Q: What does rev-vdW-DF2//r²SCAN+rVV10 give for the reaction [CH3O]* + Ru(dmbd)(CO)3 → [CH3O]Ru(dmbd)(CO)2* + CO (Ru(dmbd)(CO)3 = tricarbonyl(2,3-dimethylbutadiene)ruthenium) at a full inhibitor layer of trimethoxy(propyl)silane (bound by Si(nPr)(OMe)3 → SiC5H13O2* + CH3O*; 1.7 per nm²) on bare TiN(100) (1.78 nm² cell) (remark: not checked against measurements)?
A: The transition-state energy (relative to the separated reactants) is 2.13 eV, the reaction energy (from the separated reactants to the adsorbed products) is 1.31 eV and the reaction energy (from the separated reactants to the separated products) is 1.34 eV.

Q: What does optB88-vdW//r²SCAN+rVV10 give for the reaction [C2H3O2]* + HfI4 → I* + [C2H3O2]HfI3* at a full inhibitor layer of acetic acid (bound by AcOH → C2H3O2* + ½ H2; 7.6 per nm²), less one molecule per cell, on pristine Ru(0001) (1.57 nm² surface unit cell) (remark: not checked against measurements; a higher saddle may lie on the way; the top may be a constrained point on the way into the layer)?
A: The transition-state energy (relative to the separated reactants) is 0.02 eV.

Task: estimate the r²SCAN+rVV10 result for the reaction O-H* + Hf(NEtMe)4 → O-Hf(NEtMe)3* + HNEtMe (Hf(NEtMe)4 = tetrakis(ethylmethylamido)hafnium) at a full inhibitor layer of acetic acid (bound by AcOH + OH* → C2H3O2* + H2O; 3.4 per nm²) on amorphous SiO2 with 4.1 OH per nm² (1.45 nm² cell) (remark: not checked against measurements; from a constrained structure, not a true saddle; one patch of a glass that a learned potential made; the slab has a lower form).
Answer: transition-state energy (relative to the separated reactants) -0.48 eV and activation barrier (from the adsorbed state) 0.53 eV

Q: What does optB88-vdW//r²SCAN+rVV10 give for the reaction Mo(CO)6 → MoC6O6(NH2)* (in which the surface's Si-N bond parts, with what it took from the surface in brackets) at a full inhibitor layer of trichloro(propyl)silane (bound by Si(nPr)Cl3 + H* → SiC3H7Cl2* + HCl; 2.6 per nm²) on amorphous Si<sub>3</sub>N<sub>4</sub> film surface with NH<sub>2</sub> and NH site densities of 4.3 and 4.3 nm⁻², respectively (1.16 nm² surface unit cell) (remark: not checked against measurements; a higher saddle may lie on the way; an unconfirmed saddle; its edge-sharing tetrahedra may be unusually reactive; one patch of a glass that a learned potential made; the slab has a lower form)?
A: The transition-state energy (relative to the separated reactants) is 2.52 eV, the activation barrier (from the adsorbed state) is 3.33 eV and the shift of the transition-state energy by the inhibitor (inhibited less uninhibited surface, each at its best site) is 1.62 eV.

Q: What does optB88-vdW//r²SCAN+rVV10 give for the reaction [CHO2]* + MoCl5 → Cl* + [CHO2]MoCl4* at a full inhibitor layer of HCOOH (bound by HCOOH → CHO2* + ½ H2; 7.4 per nm²) on pristine W(110) (1.48 nm² surface unit cell) (remark: not checked against measurements)?
A: The transition-state energy (relative to the separated reactants) is -0.45 eV, the activation barrier (from the adsorbed state) is 1.44 eV and the reaction energy (from the separated reactants to the adsorbed products) is -1.33 eV.

Q: What does r²SCAN+rVV10 give for the reaction [C2H5O]* + MoOCl4 → Cl* + [C2H5O]MoOCl3 at a full inhibitor layer of ethanol (bound by EtOH + OH* → C2H5O* + H2O; 5.4 per nm²), less one molecule per cell, on amorphous Al2O3 with 7.2 OH per nm² (1.11 nm² cell) (remark: not checked against measurements; an unconfirmed saddle; one patch of a glass that a learned potential made; the slab has a lower form)?
A: The transition-state energy (relative to the separated reactants) is -0.40 eV and the activation barrier (from the adsorbed state) is 0.48 eV.